Simulation summary

At the r2SCAN+rVV10 level, HfS2Cl2 (C2/m) shows a CBM effective mass of 1.90 m_e.
At the r2SCAN+rVV10 level, trigonal Co(BrO4)2·6H2O (P-3m1, no. 164) shows a CBM effective mass of 0.85 m_e.
According to r2SCAN+rVV10, orthorhombic RbNa2Bi (Pmmn, no. 59) has a CBM effective mass of 0.09 m_e.
According to r2SCAN, rhombohedral RbK2Cu3P2 (R-3m, no. 166) has a CBM effective mass of 0.44 m_e.